PBEsol run on Au3BiIn (space group P3m1, trigonal), biaxial ε∥ = +1%, (0001) plane (remark: doubtful) finished: elastic strain energy = 1.647 meV/atom
HSE06 run on Bi3O9Ru2Sc (space group C2/m, monoclinic), under an applied pressure of 15 GPa finished: theoretical Eg = 0.0 eV
r2SCAN run on AsCaCu4Sb (space group Cmmm, orthorhombic), under an applied pressure of 3 GPa finished: longest Cu–X distance (X = first-shell neighbor) = 2.855 angstrom, volumetric change = -3.081 %
HSE06+D3 run on C6H10Cl4N4Sn (space group P-1), at 4 GPa finished: theoretical lowest direct band-gap energy E_dir = 2.262 eV
PBEsol+DMFT run on NiSi4Zr4 (space group C2/m, monoclinic) finished: largest lasting magnetic moment of any d shell in the paramagnetic regime = 0.071 μ_B, maximum instantaneous local moment of a d shell = 1.009 μ_B, quasi-particle mass in units of the bare band mass = 1.057
r2SCAN run on CuGaMg6 (space group Amm2, orthorhombic), [100]–[010] shear strain: +2.25% finished: elastic strain energy = 0.730 meV/atom, shearing stress (τ) = 0.618 GPa
r2SCAN run on LaAgSbF (space group P4/nmm), -3% uniaxial strain along [001] finished: elastic strain energy = 2.851 meV/atom, longitudinal stress in uniaxial tension (+) or compression (−) = -1.282 GPa
PBEsol run on Zr4Ti4Ag3Hg (space group I4mm) finished: D(E) averaged from about 0.4 eV below to about 0.4 eV above EF = 0.900 states/eV per atom
r2SCAN run on Fe4IrTi (space group F-43m, cubic) (remark: doubtful) finished: bulk modulus = 189 GPa
HSE06 run on AlNa2NiO4 (space group P2/m, monoclinic), under an applied pressure of 2 GPa (remark: not the ground state) finished: theoretical Eg = 1.4 eV
HSE06 run on InN (space group P42/mnm), -1.5% biaxial strain in the (001) plane finished: strain component in the direction normal to (001) = 1.280 %
HSE06 run on lanthanum orthoarsenate (LaAsO4) (space group I41/amd, tetragonal), with the lattice vectors of LaVO4 finished: elastic stiffness constant C33 = 281.8 GPa, elastic stiffness constant C44 = 41.42 GPa, Poisson's ratio from the Hill-averaged bulk and shear moduli = 0.337, aggregate compressional wave velocity VP = 5.553 km/s, transverse acoustic velocity vT in polycrystalline form = 2.756 km/s, ΘD (elastic) = 372.4 K
LAK run on BiCuO2 (space group P21/m, monoclinic), biaxial ε∥ = -0.75%, (001) plane finished: theoretical Eg = 1.0 eV
MVS run on Fe7Ga3 (space group C2/m, monoclinic) finished: net magnetization = 1.8 μB per atom
HSE06 run on YPdSi (space group P63/mmc) finished: theoretical Eg = 0.0 eV
r2SCAN+SOC run on lead(II) zirconate (PbZrO3) (space group Amm2, orthorhombic), uniaxially strained by -0.75% along [001] finished: reciprocal of the direction-averaged inverse hole effective mass = 0.609 m_e, elastic strain energy = 0.365 meV/atom, longitudinal stress in uniaxial tension (+) or compression (−) = -1.062 GPa